DFT results

| Compound | Space group | Functional | Remark | Energy of mixing from HfZr3O8 and HfSn3O8 in the C2/m structure [meV/atom] |
|---|---|---|---|---|
| HfZr2SnO8 | P-1 | rSCAN | doubtful: it includes the strain energy of another functional's geometry | 12.50 |